Simulation summary

S2Se2TaW (space group Cm); PET-OMAD-S (machine-learned potential) (remark: doubtful: it includes the strain energy of another functional's geometry); E_form: -0.9 eV atom⁻¹
AsSiTa (100) surface (space group P4/nmm), 5.2 Å thick layer; GGA-PBEsol; nearest-neighbor distance averaged over all atoms: 2.575 Å; extent of the slab's atomic coordinates along the surface normal: 3.490 Å; smallest interatomic separation: 2.466 Å
γ-O7Si2Y2 (010) surface (space group P21/c), 5.4 Å thick layer; AM05; computed E_gap: 3.9 eV
MgZn3O4 (space group Amm2), (010) surface, 7.9 Å film; GGA-PBE; E_vac − E_CBM: 5.8 eV
CoRuNi3Si10 (space group Imm2); DFT-LDA; E_form: -0.5 eV atom⁻¹
ordered SrHf0.5Zr0.5O3 (100) surface (space group I4/m), 11.5 Å thick layer; optB88-vdW; valence band maximum below the vacuum level: 6.0 eV
Ba3Ti2O7 (space group Fmm2), N substituting for O (site 3 of 3), 1 in 14; r²SCAN0; computed energy gap between occupied and unoccupied states: 0.000 eV; net spin magnetic moment per cell: 1 μ_B; largest local spin magnetic moment μ_spin: 0.724 μ_B
ordered GeTe0.5Se0.5, freestanding sheet; r2SCAN meta-GGA; computed E_gap: 1.2 eV
BiIn2Sb (space group P4mm), substitutional tin impurity at the antimony site, Sn doping level: 25%; BLYP; average DOS within approximately ±0.4 eV of the Fermi level: 0.419 states/eV per atom
rock-salt SeSr, neutral interstitial selenium, calculated in a cell of 32 atoms; PBE0; computed maximum bandgap in the neighbourhood of the Fermi energy: 3.514 eV; computed energy gap between occupied and unoccupied states: 3.514 eV [experiment: undoped SeSr (NaCl type, Fm-3m): optical gap 3.73 eV (300 K, absorption edge)]
HfO8RuTaTi (space group P-1); HSE06 hybrid DFT; computed E_gap: 1.5 eV
Al2O3 (space group R3m), (11-20) surface, 10.6 Å film; GGA-PBEsol; E_vac − E_CBM: 3.4 eV [experiment: Al2O3 (phase not stated): electron affinity 1.35 eV]
Fe, (111)-oriented film, approx. thickness 7 Å, Co instead of the outermost Fe; LDA (VWN); average DOS within approximately ±0.2 eV of the Fermi level: 1.265 states/eV per atom; spin polarization near the Fermi level: -1.38 %; largest local spin magnetic moment μ_spin: 2.378 μ_B
MgCd3Hg2Zn2Te8 (space group C2); GGA-PBE; average distance d_avg from Cd to the 4 nearest atoms: 2.865 Å; average distance d_avg from Mg to the 4 nearest atoms: 2.817 Å
AsBiSiZn (space group R3m), substitutional sulfur impurity at the arsenic site, sublattice concentration 1/7; GGA-PBEsol; substitution energy: -0.4 eV
GdC2 (space group I4/mmm), (110) surface, 13.0 Å film; GGA-PBEsol (remark: not the ground state); magnetic moment per atom: 2.3 Bohr magnetons per atom
α-H2Yb (110) surface, 8.9 Å thick layer; HSE06 hybrid DFT (remark: 4f levels left out); computed minimum direct band gap: 3.961 eV
MnNiTe2 (space group R3m), freestanding sheet, 4 layers thick; rev-vdW-DF2; average DOS within approximately ±0.2 eV of the Fermi level: 0.489 states/eV per atom; spin polarization near the Fermi level: 34.28 %; largest local spin magnetic moment μ_spin: 3.287 μ_B
ordered In0.5Ga0.5Se (space group P-6m2), neutral hydrogen at an interstitial site, 32-atom cell, chemical potentials of the pure elements; PET-OMat-S+D3(BJ) (machine-learned potential); defect formation energy: 0.7 eV
ordered Ta1.5Nb0.5VAs0.5P2.5 (space group Cm); MACE-MPA-0 (machine-learned potential); E_form: -0.8 eV atom⁻¹
Ge3SSb2Se2Te3 (space group Cm); r2SCAN meta-GGA (remark: doubtful: the cell and its end members may not have kept one structure); alloy formation enthalpy from the Cm parent compounds Ge3Sb2Se3Te3 and Ge3Sb2S3Te3: 8.960 meV/atom
Cu6Ni (100) surface (space group C2/m), 4.1 Å thick layer; DFT-LDA; average DOS within approximately ±0.2 eV of the Fermi level: 0.479 states/eV per atom
SSeW (space group P-3m1), freestanding sheet, 4 layers thick; PBE+D3(BJ); valence band maximum below the vacuum level: 4.4 eV
GeSe2 (space group I-42d), neutral germanium antisite on the selenium site, 24-atom simulation cell, Se-rich chemical potentials; vdW-DF-cx (remark: doubtful: it includes the strain energy of another functional's geometry); defect formation energy: 1.9 eV